Relaxed structures from a DFT study of Al(C2H5)3 adsorbed on Al/Ni-terminated NiAl(110) precovered with 1.2 iPr-dad per nm²

They can include metastable forms and reference structures, such as a clean host or a free molecule. Learned potentials proposed many of the starting structures, and made any amorphous part.

A slab (Al57C22H47N4Ni56), relaxed in rev-vdW-DF2 with the first 56 atoms held:
186
Lattice="14.112 0 0 -4.704 11.6418 0 0 0 27.5" pbc="T T F"
Ni 0 0 6
Ni 7.056 0 6
Al 4.704 0.832 6
Al 11.76 0.832 6
Ni 2.352 1.663 6
Ni 9.408 1.663 6
Al 0 2.495 6
Al 7.056 2.495 6
Ni 4.704 3.326 6
Ni 11.76 3.326 6
Al 2.352 4.158 6
Al 9.408 4.158 6
Ni 0 4.989 6
Ni 7.056 4.989 6
Al -2.352 5.821 6
Al 4.704 5.821 6
Ni 2.352 6.652 6
Ni 9.408 6.652 6
Al 0 7.484 6
Al 7.056 7.484 6
Ni -2.352 8.316 6
Ni 4.704 8.316 6
Al 2.352 9.147 6
Al 9.408 9.147 6
Ni 0 9.979 6
Ni 7.056 9.979 6
Al -2.352 10.81 6
Al 4.704 10.81 6
Ni 3.528 0 8.037
Ni 10.584 0 8.037
Al 1.176 0.832 8.037
Al 8.232 0.832 8.037
Ni 5.88 1.663 8.037
Ni 12.936 1.663 8.037
Al 3.528 2.495 8.037
Al 10.584 2.495 8.037
Ni 1.176 3.326 8.037
Ni 8.232 3.326 8.037
Al -1.176 4.158 8.037
Al 5.88 4.158 8.037
Ni 3.528 4.989 8.037
Ni 10.584 4.989 8.037
Al 1.176 5.821 8.037
Al 8.232 5.821 8.037
Ni -1.176 6.652 8.037
Ni 5.88 6.652 8.037
Al 3.528 7.484 8.037
Al 10.584 7.484 8.037
Ni 1.176 8.316 8.037
Ni 8.232 8.316 8.037
Al -1.176 9.147 8.037
Al 5.88 9.147 8.037
Ni -3.528 9.979 8.037
Ni 3.528 9.979 8.037
Al 1.176 10.81 8.037
Al 8.232 10.81 8.037
Al 4.721 0.837 10.038
Al 11.759 0.835 10.03
Ni 9.409 1.668 9.99
Al 7.064 2.508 10.029
Ni 4.706 3.346 9.996
Al 9.402 4.158 10.031
Ni 9.393 6.661 10.031
Al 7.058 7.496 10.047
Ni -2.356 8.32 10.036
Ni 7.06 9.978 10.036
Al -2.34 10.785 10.042
Al 4.706 10.817 10.039
Ni 0.011 0.008 10.096
Ni 2.331 1.641 10.065
Al -0.017 2.473 10.108
Al 2.317 4.133 10.07
Ni -0.03 4.948 10.077
Ni 7.053 5.014 10.054
Al 4.711 5.82 10.055
Al 11.754 5.828 10.06
Ni 2.363 6.655 10.073
Al 0.019 7.497 10.082
Ni 4.687 8.321 10.103
Al 2.37 9.147 10.127
Al 9.401 9.139 10.063
Ni 0.046 9.975 10.116
Ni 11.795 3.337 10.162
Ni 2.343 11.603 10.157
Ni 3.535 0.02 11.924
Ni 10.596 0.012 11.949
Ni 5.922 1.709 11.932
Ni 3.524 4.959 11.943
Ni 10.523 5.003 11.941
Ni 8.201 3.371 11.972
Ni -1.205 6.695 11.964
Ni 5.906 6.68 11.98
Ni 8.209 8.28 12.043
Ni -3.541 9.97 11.978
Al 8.269 0.909 12.111
Ni 12.814 1.594 12.055
Al 3.599 2.504 12.075
Al 10.495 2.508 12.119
Ni 1.075 3.33 12.079
Al 1.134 5.788 12.075
Ni 1.165 8.392 12.098
Al 5.922 9.157 12.149
Ni 3.634 10.081 12.072
Al 8.231 10.763 12.139
Al 1.263 0.772 12.21
Al 5.859 4.178 12.179
Al 8.232 5.831 12.188
Al 3.553 7.379 12.194
Al 10.572 7.488 12.182
Al -1.207 9.167 12.192
Al -1.225 4.286 12.397
Al 1.083 10.889 12.417
N 0.893 2.024 13.644
N 2.495 8.119 13.641
C -0.473 1.623 13.962
C 3.301 9.288 13.976
N 12.526 3.802 14.264
N 1.576 11.025 14.299
H 2.79 2.403 14.39
H 11.033 5.237 14.376
H 1.535 6.438 14.385
H 13.585 0.647 14.47
C 12.648 2.506 14.503
H 4.244 9.024 14.475
C 2.775 10.497 14.528
H 4.941 0.909 14.665
H 7.24 1.954 14.71
H 6.054 5.937 14.731
Al 7.814 7.917 14.689
H -3.66 9.826 14.67
H 6.026 9.965 14.722
C 1.785 2.221 14.831
C 2.089 7.295 14.827
H 10.352 7.265 14.823
H 7.694 5.337 14.868
H 3.915 6.109 14.922
H 1.301 4.33 15.005
H 2.231 0.11 15.125
C 11.636 4.647 15.097
H 7.668 10.415 15.084
C 5.761 0.424 15.224
H 11.928 2.019 15.178
C 7.014 6.135 15.239
H -0.971 6.201 15.183
H 0.284 8.448 15.201
H 3.463 11.023 15.211
C 6.908 9.635 15.301
H 10.016 3.212 15.403
C 9.699 7.925 15.426
C 6.776 1.506 15.603
C 3.286 6.724 15.585
C -3.738 9.276 15.628
C 1.883 0.977 15.706
C 1.419 3.45 15.652
C 1.137 8.03 15.757
C -1.606 5.631 15.878
C 10.658 3.892 15.987
H 3.91 7.52 16.019
H -2.709 9.201 16.03
H 6.256 2.311 16.145
H 0.914 0.725 16.164
H 0.48 3.293 16.203
H -0.296 10.669 16.228
H 7.568 1.126 16.268
H 1.656 8.85 16.272
H 9.801 9.915 16.321
H 2.212 3.653 16.389
H 2.937 6.091 16.414
H -2.236 6.345 16.429
H 9.605 7.403 16.401
H 2.594 1.157 16.524
H 10.001 4.626 16.477
H 0.758 7.341 16.527
C 0.474 11.412 16.479
H -0.958 5.101 16.594
H 11.163 3.315 16.779
C 6.848 5.966 16.759
C 6.571 9.655 16.801
H 6.534 4.943 17.037
H 5.737 8.973 17.035
H 4.726 0.537 17.125
H 1.266 10.913 17.06
H 6.091 6.655 17.164
H 6.278 10.659 17.16
H 7.785 6.171 17.302
H 7.425 9.33 17.419

A slab (Al57C22H47N4Ni56), relaxed in rev-vdW-DF2 with the first 56 atoms held:
186
Lattice="14.112 0 0 -4.704 11.6418 0 0 0 27.5" pbc="T T F"
Ni 0 0 6
Ni 7.056 0 6
Al 4.704 0.832 6
Al 11.76 0.832 6
Ni 2.352 1.663 6
Ni 9.408 1.663 6
Al 0 2.495 6
Al 7.056 2.495 6
Ni 4.704 3.326 6
Ni 11.76 3.326 6
Al 2.352 4.158 6
Al 9.408 4.158 6
Ni 0 4.989 6
Ni 7.056 4.989 6
Al -2.352 5.821 6
Al 4.704 5.821 6
Ni 2.352 6.652 6
Ni 9.408 6.652 6
Al 0 7.484 6
Al 7.056 7.484 6
Ni -2.352 8.316 6
Ni 4.704 8.316 6
Al 2.352 9.147 6
Al 9.408 9.147 6
Ni 0 9.979 6
Ni 7.056 9.979 6
Al -2.352 10.81 6
Al 4.704 10.81 6
Ni 3.528 0 8.037
Ni 10.584 0 8.037
Al 1.176 0.832 8.037
Al 8.232 0.832 8.037
Ni 5.88 1.663 8.037
Ni 12.936 1.663 8.037
Al 3.528 2.495 8.037
Al 10.584 2.495 8.037
Ni 1.176 3.326 8.037
Ni 8.232 3.326 8.037
Al -1.176 4.158 8.037
Al 5.88 4.158 8.037
Ni 3.528 4.989 8.037
Ni 10.584 4.989 8.037
Al 1.176 5.821 8.037
Al 8.232 5.821 8.037
Ni -1.176 6.652 8.037
Ni 5.88 6.652 8.037
Al 3.528 7.484 8.037
Al 10.584 7.484 8.037
Ni 1.176 8.316 8.037
Ni 8.232 8.316 8.037
Al -1.176 9.147 8.037
Al 5.88 9.147 8.037
Ni -3.528 9.979 8.037
Ni 3.528 9.979 8.037
Al 1.176 10.81 8.037
Al 8.232 10.81 8.037
Al 4.707 0.853 10.034
Ni 9.422 1.681 10.028
Al 0.019 2.486 10.036
Ni 4.702 3.329 9.992
Al 2.344 4.156 10.026
Ni -0.016 4.998 10.043
Al 4.68 5.823 10.037
Al 7.035 7.521 10.029
Al 9.386 9.172 10.037
Ni 7.04 9.99 10.036
Al -2.341 10.8 10.018
Ni 0.028 0.023 10.075
Ni 7.049 0.016 10.075
Al 11.782 0.809 10.061
Ni 2.339 1.637 10.077
Al 7.087 2.539 10.064
Ni 11.771 3.304 10.061
Al 9.421 4.172 10.08
Ni 7.09 5.037 10.071
Al 11.736 5.808 10.081
Ni 2.326 6.686 10.123
Al -0.045 7.469 10.088
Ni -2.407 8.284 10.077
Ni 4.647 8.319 10.118
Al 2.343 9.155 10.135
Ni 0.045 9.972 10.066
Al 4.68 10.802 10.078
Ni 9.409 6.647 10.172
Ni 3.512 0.01 11.928
Ni 5.896 1.714 11.936
Ni 3.479 4.969 11.948
Ni 5.846 6.662 11.915
Ni -3.517 10.039 11.935
Ni 13.059 1.638 12.03
Ni 1.242 3.277 11.961
Ni 8.188 8.383 11.959
Ni 5.875 11.591 11.98
Al 8.273 0.91 12.083
Al 10.683 2.313 12.128
Al 3.58 2.502 12.146
Ni 8.271 3.394 12.07
Al -1.038 4.045 12.12
Al 5.817 4.177 12.076
Ni 10.798 4.658 12.088
Al 1.138 5.766 12.148
Ni -1.273 6.595 12.087
Ni 1.128 8.208 12.073
Al -1.19 9.187 12.066
Ni 3.533 10.014 12.116
Al 8.118 5.967 12.222
Al 10.479 7.632 12.219
Al 5.877 9.145 12.201
Al 8.236 10.818 12.185
Al 1.116 10.917 12.163
Al 3.567 7.45 12.35
Al 1.236 0.803 12.485
N 2.117 10.216 13.638
N 8.569 4.831 13.692
N 11.347 6.797 13.705
C 9.943 4.592 13.962
C 11.109 5.419 13.969
C 1.474 8.927 13.982
H 7.299 0.46 14.315
H 2.568 0.874 14.306
N 3.404 7.481 14.312
Al -0.295 1.896 14.439
H 6.64 4.726 14.429
H 10.125 3.664 14.521
H 11.914 4.935 14.539
H -2.089 8.592 14.474
H 0.523 9.099 14.51
H 5.165 6.462 14.596
H -3.478 10.29 14.615
H 7.672 2.453 14.676
H 3.351 4.789 14.739
C 2.269 7.966 14.736
C 1.563 0.794 14.768
C 2.346 11.134 14.799
H 10.581 1.484 14.901
H 1.238 3.864 14.925
H -0.368 4.515 14.883
C 7.655 4.612 14.86
H -0.299 6.83 14.852
C -2.333 7.598 14.896
H 4.932 -0.001 14.987
H 4.419 10.548 15.065
C 4.279 6.694 15.216
C 0.208 3.662 15.275
H 7.714 11.475 15.27
H 9.728 8.136 15.408
C -3.29 11.05 15.392
C 7.748 3.215 15.465
H 7.742 6.693 15.51
C 12.55 0.874 15.618
H 1.641 1.568 15.559
C 3.627 5.376 15.629
C -1.086 7.057 15.587
C 1.083 11.375 15.63
H 1.874 7.62 15.708
C 3.523 10.74 15.675
C 11.184 1.527 15.827
C 7.842 5.681 15.928
C 10.641 7.764 15.896
H -2.376 10.749 15.935
H 8.684 3.063 16.024
H 11.277 2.589 16.119
H 5.262 8.426 16.108
H -4.131 11.003 16.097
H 6.913 3.068 16.168
H 4.331 4.782 16.233
H 2.72 5.541 16.234
H -1.298 6.148 16.17
H 0.813 10.492 16.23
H 5.961 0.566 16.328
H -0.708 7.814 16.293
H 3.292 9.842 16.265
H 8.833 5.586 16.395
H 10.419 6.801 16.378
C 4.731 7.516 16.421
H 3.75 11.551 16.384
H 13.072 0.808 16.593
H 10.586 1.031 16.612
H 7.092 5.548 16.722
H -3.182 8.474 16.685
C 0.156 3.668 16.809
H 5.41 6.918 17.044
H 3.876 7.807 17.051
H 0.758 2.853 17.246
H -0.871 3.532 17.185
H 0.538 4.609 17.247

A slab (Al57C22H47N4Ni56), relaxed in rev-vdW-DF2 with the first 56 atoms held:
186
Lattice="14.112 0 0 -4.704 11.6418 0 0 0 27.5" pbc="T T F"
Ni 0 0 6
Ni 7.056 0 6
Al 4.704 0.832 6
Al 11.76 0.832 6
Ni 2.352 1.663 6
Ni 9.408 1.663 6
Al 0 2.495 6
Al 7.056 2.495 6
Ni 4.704 3.326 6
Ni 11.76 3.326 6
Al 2.352 4.158 6
Al 9.408 4.158 6
Ni 0 4.989 6
Ni 7.056 4.989 6
Al -2.352 5.821 6
Al 4.704 5.821 6
Ni 2.352 6.652 6
Ni 9.408 6.652 6
Al 0 7.484 6
Al 7.056 7.484 6
Ni -2.352 8.316 6
Ni 4.704 8.316 6
Al 2.352 9.147 6
Al 9.408 9.147 6
Ni 0 9.979 6
Ni 7.056 9.979 6
Al -2.352 10.81 6
Al 4.704 10.81 6
Ni 3.528 0 8.037
Ni 10.584 0 8.037
Al 1.176 0.832 8.037
Al 8.232 0.832 8.037
Ni 5.88 1.663 8.037
Ni 12.936 1.663 8.037
Al 3.528 2.495 8.037
Al 10.584 2.495 8.037
Ni 1.176 3.326 8.037
Ni 8.232 3.326 8.037
Al -1.176 4.158 8.037
Al 5.88 4.158 8.037
Ni 3.528 4.989 8.037
Ni 10.584 4.989 8.037
Al 1.176 5.821 8.037
Al 8.232 5.821 8.037
Ni -1.176 6.652 8.037
Ni 5.88 6.652 8.037
Al 3.528 7.484 8.037
Al 10.584 7.484 8.037
Ni 1.176 8.316 8.037
Ni 8.232 8.316 8.037
Al -1.176 9.147 8.037
Al 5.88 9.147 8.037
Ni -3.528 9.979 8.037
Ni 3.528 9.979 8.037
Al 1.176 10.81 8.037
Al 8.232 10.81 8.037
Al 11.737 0.85 10.034
Ni 9.389 1.669 10.033
Al 0.014 2.49 10.018
Ni 11.779 3.338 10.05
Al 2.355 4.177 10.044
Ni 7.07 5.006 10.025
Al -2.331 5.807 10.046
Ni 2.351 6.652 10.003
Al -0.007 7.484 10.029
Al 2.332 9.145 10.042
Al 4.681 10.839 10.026
Ni 7 0 10.116
Al 4.695 0.838 10.133
Ni 2.398 1.66 10.069
Al 7.03 2.485 10.077
Ni 4.695 3.342 10.078
Al 9.428 4.137 10.062
Ni 0.003 4.977 10.053
Al 4.737 5.864 10.07
Ni 9.427 6.631 10.065
Al 7.076 7.495 10.091
Ni -2.369 8.322 10.05
Ni 4.742 8.356 10.074
Al 9.386 9.134 10.078
Ni -0.022 10.01 10.123
Al -2.392 10.794 10.086
Ni 9.359 11.611 10.072
Ni 7.053 9.966 10.163
Ni 12.945 1.713 11.922
Ni 1.153 3.338 11.949
Ni 3.545 5.039 11.944
Ni 3.506 9.984 11.922
Ni 10.534 0.053 11.952
Ni 8.23 3.273 11.975
Ni 10.687 4.946 12.043
Ni -1.094 6.609 11.971
Ni 1.133 8.284 11.952
Al 1.165 0.871 12.057
Ni 5.884 1.691 12.113
Al 5.924 4.234 12.086
Al 8.321 5.642 12.133
Ni 5.926 6.718 12.085
Al 10.744 7.355 12.141
Al 3.472 7.5 12.091
Ni 8.484 7.988 12.098
Ni -3.615 9.918 12.078
Ni -1.222 11.536 12.075
Al 8.226 0.824 12.193
Al 10.588 2.489 12.175
Al 3.468 2.601 12.171
Al 1.224 5.811 12.19
Al -1.207 9.093 12.154
Al 5.78 9.279 12.236
Al 8.123 10.951 12.196
Al -1.147 4.144 12.274
Al 1.218 10.769 12.349
N 4.477 1.899 13.639
N 6.272 8.15 13.704
N 9.004 10.163 13.693
C 3.83 0.611 13.983
C 7.654 7.929 13.967
C 8.8 8.786 13.983
H 4.937 3.793 14.306
N 1.044 10.789 14.312
H 0.391 0.316 14.355
H 2.882 0.787 14.515
H -0.204 3.837 14.476
H 7.855 7.006 14.533
H 4.363 8.101 14.502
Al 11.402 5.079 14.627
H 9.62 8.326 14.552
H 2.772 9.708 14.572
H 5.289 5.801 14.711
C -0.08 11.291 14.741
C 4.723 2.818 14.797
H -2.519 7.752 14.754
H 0.881 8.117 14.778
C 9.444 11.025 14.841
H 9.731 2.248 14.874
H 12.603 2.743 14.882
C 5.388 7.957 14.899
H 6.809 2.256 14.98
C -1.154 3.778 15.042
H 8.837 4.622 15.009
H -2.703 10.103 14.97
H 2.602 3.286 15.051
H 12.138 0.166 15.158
C 1.909 9.982 15.208
H -1.088 6.927 15.285
C -2.191 6.895 15.369
C 5.46 6.553 15.494
H 5.551 10.034 15.54
C 5.941 2.449 15.628
C 9.757 4.338 15.553
C -3.513 10.435 15.638
C 3.482 3.033 15.665
C 1.217 8.695 15.653
H -0.47 10.957 15.719
C 8.279 11.418 15.746
C 9.749 2.828 15.816
H 7.68 0.049 16.049
H 6.428 6.351 15.98
C 5.654 9.021 15.957
H 5.749 1.558 16.243
H 1.918 8.073 16.23
H 3.247 2.144 16.271
H 6.196 3.275 16.312
H 4.676 6.441 16.26
H 0.342 8.898 16.293
H -3.833 9.583 16.254
H 7.934 10.561 16.34
H -3.116 11.201 16.323
H 13.308 0.564 16.444
H 8.871 2.5 16.401
H 10.646 2.502 16.369
H 3.662 3.866 16.362
H 6.669 8.907 16.365
C 2.422 10.804 16.388
C -0.802 3.996 16.528
H 9.713 4.875 16.521
H -0.358 4.99 16.696
C -2.617 7.129 16.827
H 4.948 8.908 16.793
H -0.069 3.25 16.889
H 10.399 7.205 16.921
H 3.098 10.19 16.999
H 1.596 11.133 17.038
H 12.425 3.919 17.18
H -2.19 8.056 17.254
H -2.308 6.303 17.486

A slab (Al57C22H47N4Ni56), relaxed in rev-vdW-DF2 with the first 56 atoms held:
186
Lattice="14.112 0 0 -4.704 11.6418 0 0 0 27.5" pbc="T T F"
Ni 0 0 6
Ni 7.056 0 6
Al 4.704 0.832 6
Al 11.76 0.832 6
Ni 2.352 1.663 6
Ni 9.408 1.663 6
Al 0 2.495 6
Al 7.056 2.495 6
Ni 4.704 3.326 6
Ni 11.76 3.326 6
Al 2.352 4.158 6
Al 9.408 4.158 6
Ni 0 4.989 6
Ni 7.056 4.989 6
Al -2.352 5.821 6
Al 4.704 5.821 6
Ni 2.352 6.652 6
Ni 9.408 6.652 6
Al 0 7.484 6
Al 7.056 7.484 6
Ni -2.352 8.316 6
Ni 4.704 8.316 6
Al 2.352 9.147 6
Al 9.408 9.147 6
Ni 0 9.979 6
Ni 7.056 9.979 6
Al -2.352 10.81 6
Al 4.704 10.81 6
Ni 3.528 0 8.037
Ni 10.584 0 8.037
Al 1.176 0.832 8.037
Al 8.232 0.832 8.037
Ni 5.88 1.663 8.037
Ni 12.936 1.663 8.037
Al 3.528 2.495 8.037
Al 10.584 2.495 8.037
Ni 1.176 3.326 8.037
Ni 8.232 3.326 8.037
Al -1.176 4.158 8.037
Al 5.88 4.158 8.037
Ni 3.528 4.989 8.037
Ni 10.584 4.989 8.037
Al 1.176 5.821 8.037
Al 8.232 5.821 8.037
Ni -1.176 6.652 8.037
Ni 5.88 6.652 8.037
Al 3.528 7.484 8.037
Al 10.584 7.484 8.037
Ni 1.176 8.316 8.037
Ni 8.232 8.316 8.037
Al -1.176 9.147 8.037
Al 5.88 9.147 8.037
Ni -3.528 9.979 8.037
Ni 3.528 9.979 8.037
Al 1.176 10.81 8.037
Al 8.232 10.81 8.037
Al 11.737 0.851 10.033
Ni 9.389 1.67 10.033
Al 0.014 2.491 10.018
Al 2.355 4.177 10.043
Ni 7.07 5.006 10.025
Al -2.331 5.808 10.045
Ni 2.351 6.652 10.003
Al -0.007 7.484 10.029
Ni -2.369 8.322 10.05
Al 2.332 9.145 10.042
Al 4.681 10.84 10.026
Ni 7 0 10.117
Al 4.695 0.838 10.133
Ni 2.399 1.661 10.069
Al 7.03 2.486 10.076
Ni 4.695 3.342 10.078
Ni 11.779 3.339 10.05
Al 9.429 4.138 10.062
Ni 0.003 4.977 10.054
Al 4.737 5.865 10.07
Ni 9.426 6.632 10.065
Al 7.076 7.495 10.091
Ni 4.742 8.356 10.074
Al 9.386 9.135 10.078
Ni -0.022 10.01 10.123
Al -2.391 10.795 10.086
Ni 9.36 11.612 10.072
Ni 7.053 9.966 10.162
Ni 12.945 1.714 11.921
Ni 1.153 3.339 11.948
Ni 3.544 5.039 11.943
Ni 3.508 9.984 11.921
Ni 10.534 0.054 11.951
Ni 8.23 3.275 11.974
Ni 10.688 4.949 12.041
Ni -1.095 6.608 11.971
Ni 1.132 8.285 11.952
Al 1.166 0.872 12.057
Ni 5.884 1.693 12.111
Al 5.924 4.235 12.086
Al 8.321 5.643 12.132
Ni 5.926 6.719 12.085
Al 10.743 7.357 12.139
Al 3.472 7.5 12.091
Ni 8.484 7.99 12.098
Ni -3.614 9.919 12.078
Ni -1.222 11.537 12.077
Al 8.227 0.826 12.192
Al 10.588 2.49 12.175
Al 3.469 2.602 12.172
Al 1.224 5.812 12.189
Al -1.206 9.095 12.154
Al 5.78 9.28 12.234
Al 8.123 10.951 12.194
Al -1.147 4.144 12.281
Al 1.219 10.77 12.345
N 4.481 1.9 13.639
N 6.273 8.152 13.703
N 9.003 10.167 13.693
C 3.837 0.611 13.986
C 7.655 7.932 13.967
C 8.8 8.789 13.983
H 0.394 0.319 14.35
H 4.943 3.794 14.304
N 1.057 10.797 14.307
H 2.89 0.786 14.519
H -0.192 3.844 14.454
H 7.856 7.009 14.533
H 4.366 8.126 14.509
Al 11.42 5.108 14.617
H 9.62 8.33 14.552
H 2.789 9.722 14.556
H 5.247 5.812 14.702
H -2.509 7.78 14.743
C -0.07 11.292 14.739
C 4.732 2.819 14.796
H 0.909 8.126 14.789
C 9.439 11.033 14.839
H 9.751 2.283 14.877
H 12.608 2.767 14.886
C 5.39 7.964 14.901
H 6.818 2.257 14.974
C -1.14 3.801 15.028
H 8.856 4.658 15.008
H -2.71 10.106 14.983
H 12.136 0.186 15.14
H 2.611 3.288 15.057
C 1.932 9.997 15.2
H -1.067 6.963 15.256
C -2.168 6.925 15.354
C 5.444 6.556 15.487
C 5.951 2.451 15.624
C 9.777 4.373 15.55
H 5.582 10.035 15.552
C -3.524 10.443 15.645
C 3.493 3.035 15.668
C 1.248 8.711 15.658
H -0.457 10.954 15.717
C 8.272 11.438 15.735
C 9.768 2.865 15.817
H 7.706 0.073 16.018
H 6.415 6.333 15.957
C 5.676 9.019 15.963
H 5.761 1.56 16.239
H 1.956 8.096 16.235
H 3.26 2.144 16.274
H 6.209 3.277 16.306
H 4.67 6.454 16.264
H 0.378 8.915 16.302
H -3.85 9.594 16.262
H 7.92 10.588 16.334
H -3.129 11.211 16.329
H 13.301 0.588 16.429
H 8.888 2.539 16.401
H 10.663 2.541 16.373
H 3.676 3.867 16.365
H 6.693 8.891 16.362
C 2.456 10.827 16.369
C -0.771 4.035 16.507
H 9.737 4.914 16.517
H -0.317 5.027 16.657
C -2.576 7.159 16.817
H 4.976 8.909 16.804
H -0.042 3.287 16.87
H 10.44 7.225 16.927
H 3.143 10.219 16.975
H 1.637 11.156 17.027
H 12.46 3.974 17.169
H -2.153 8.092 17.234
H -2.249 6.339 17.475

A slab (Al57C22H47N4Ni56), relaxed in rev-vdW-DF2 with the first 56 atoms held:
186
Lattice="14.112 0 0 -4.704 11.6418 0 0 0 27.5" pbc="T T F"
Ni 0 0 6
Ni 7.056 0 6
Al 4.704 0.832 6
Al 11.76 0.832 6
Ni 2.352 1.663 6
Ni 9.408 1.663 6
Al 0 2.495 6
Al 7.056 2.495 6
Ni 4.704 3.326 6
Ni 11.76 3.326 6
Al 2.352 4.158 6
Al 9.408 4.158 6
Ni 0 4.989 6
Ni 7.056 4.989 6
Al -2.352 5.821 6
Al 4.704 5.821 6
Ni 2.352 6.652 6
Ni 9.408 6.652 6
Al 0 7.484 6
Al 7.056 7.484 6
Ni -2.352 8.316 6
Ni 4.704 8.316 6
Al 2.352 9.147 6
Al 9.408 9.147 6
Ni 0 9.979 6
Ni 7.056 9.979 6
Al -2.352 10.81 6
Al 4.704 10.81 6
Ni 3.528 0 8.037
Ni 10.584 0 8.037
Al 1.176 0.832 8.037
Al 8.232 0.832 8.037
Ni 5.88 1.663 8.037
Ni 12.936 1.663 8.037
Al 3.528 2.495 8.037
Al 10.584 2.495 8.037
Ni 1.176 3.326 8.037
Ni 8.232 3.326 8.037
Al -1.176 4.158 8.037
Al 5.88 4.158 8.037
Ni 3.528 4.989 8.037
Ni 10.584 4.989 8.037
Al 1.176 5.821 8.037
Al 8.232 5.821 8.037
Ni -1.176 6.652 8.037
Ni 5.88 6.652 8.037
Al 3.528 7.484 8.037
Al 10.584 7.484 8.037
Ni 1.176 8.316 8.037
Ni 8.232 8.316 8.037
Al -1.176 9.147 8.037
Al 5.88 9.147 8.037
Ni -3.528 9.979 8.037
Ni 3.528 9.979 8.037
Al 1.176 10.81 8.037
Al 8.232 10.81 8.037
Ni 7.062 0 10.027
Ni 14.105 -0.001 10.021
Al 11.743 0.804 10.04
Ni 9.393 1.661 10.012
Al -0.003 2.469 10.038
Al 7.057 2.482 10.046
Ni 2.358 6.66 10.034
Al 0 7.5 10.044
Al 2.366 9.166 10.048
Ni 0.016 9.994 10.01
Ni 7.041 9.951 10.029
Al -2.348 10.823 10.029
Al 4.708 0.841 10.053
Ni 2.375 1.696 10.081
Ni 11.773 3.33 10.078
Al 2.356 4.17 10.065
Al 9.434 4.172 10.071
Ni -0.036 4.98 10.081
Ni 7.039 4.962 10.08
Al -2.335 5.829 10.117
Al 4.705 5.812 10.085
Ni 9.45 6.656 10.081
Al 7.043 7.45 10.077
Ni 4.724 8.29 10.06
Al 9.401 9.148 10.066
Al 4.7 10.8 10.059
Ni 4.699 3.349 10.183
Ni -2.37 8.29 10.163
Ni 1.141 3.309 11.939
Ni -3.514 10.046 11.944
Ni 3.512 0.031 11.96
Ni 5.891 1.633 11.968
Ni 12.898 1.598 11.951
Ni 8.259 3.295 11.952
Ni 3.407 5.147 12.046
Ni 8.19 8.325 11.964
Ni 1.185 8.377 11.961
Ni 3.533 10.016 12.004
Ni 5.866 11.599 11.987
Al 10.547 2.414 12.086
Ni 10.598 5.048 12.08
Al 1.143 5.849 12.108
Al 8.268 5.822 12.089
Ni 5.817 6.646 12.095
Ni -1.102 6.776 12.066
Al 3.476 7.584 12.128
Al -1.144 9.249 12.115
Al 8.225 0.836 12.201
Al 1.146 0.85 12.163
Al -1.16 4.028 12.197
Al 5.985 4.072 12.236
Al 5.869 9.135 12.193
Al 1.174 10.834 12.187
Al 8.222 10.787 12.173
Al 3.543 2.512 12.322
Al 10.471 7.555 12.376
N 11.906 4.793 13.64
N 5.541 5.262 13.669
C 4.085 5.218 13.962
C -1.392 5.956 13.959
N 3.525 2.844 14.286
N -3.102 7.714 14.256
H -3.824 9.666 14.346
H 10.951 3.107 14.384
H 7.42 5.692 14.432
H 2.799 0.929 14.52
H -0.445 5.699 14.463
H 3.792 6.134 14.5
C -1.898 7.192 14.468
C 3.571 4.07 14.722
C 11.457 3.993 14.824
H 3.489 9.349 14.847
C 6.415 5.496 14.861
H -0.781 2.918 15.015
H 9.606 5.1 15.049
H 5.916 7.61 15.017
H 8.501 8.098 14.961
H 5.23 0.965 15.054
H 9.605 0.988 15.113
H -1.188 7.731 15.113
C 10.525 8.854 15.068
C 3.195 1.717 15.191
H 6.826 3.376 15.168
H 6.211 10.446 15.211
H 1.01 9.541 15.351
H 11.954 0.199 15.524
H 1.543 7.868 15.54
H -1.678 9.799 15.564
C 12.624 3.468 15.657
H 3.152 4.282 15.721
C 10.427 4.723 15.677
C 6.015 6.727 15.667
C 9.212 8.443 15.729
C 4.471 1.169 15.827
H 1.245 2.504 15.751
C 6.541 4.265 15.755
C 1.668 8.889 15.95
C 3.127 9.366 15.894
C 6.388 11.273 15.919
C 9.836 0.507 16.085
C -2.583 9.418 16.064
C 2.124 2.045 16.225
H -0.949 4.281 16.169
H 10.88 5.576 16.207
H 5.061 6.573 16.195
H 5.596 4.054 16.28
H 8.759 9.3 16.251
H 4.248 0.228 16.353
H 12.249 2.776 16.427
H 10.013 4.034 16.43
H 6.781 6.938 16.428
H 3.777 8.644 16.429
H 7.312 4.439 16.521
H 9.373 7.627 16.452
H 4.888 1.881 16.555
H -3.055 10.263 16.588
H 1.802 1.113 16.714
Al 3.524 11.146 16.658
H 10.036 1.34 16.784
H -2.282 8.679 16.824
H 6.701 10.822 16.876
H 2.493 2.716 17.017
H 1.274 8.883 16.98
H 7.077 2.313 17.824
H 1.359 11.599 17.97
C 7.13 0.148 18.176
C 7.338 1.603 18.624
H 8.39 1.8 18.887
H 2.664 11.106 19.016
H 6.73 1.869 19.505
